Calculated properties

crystal; space group; case; functional; remark; result
cubic InTi3O; Pm-3m; -; r2SCAN meta-GGA; the magnetic order is undecided; "maximum on-site magnetic moment 0.63 μB; J_s 0.49 T; magnitude of the spin polarisation P at the Fermi energy 15 %; energy of the lowest non-ferromagnetic order relative to the ferromagnetic state 3.4 meV per magnetic atom"
tetragonal Na8LiSrC5N13; P4/mmm; -; r2SCAN meta-GGA; -; average volume per atom 13.8 Å^3/atom
tetragonal MoBeO4; I-4; -; r2SCAN+U; -; "density ρ 2.47 g cm⁻³; decomposition energy ΔE_d (compound minus competing phases) 15 meV/atom"
BeSe; P63/mmc; (11-20) surface; r2SCAN meta-GGA; -; specific surface energy 0.12 J/m2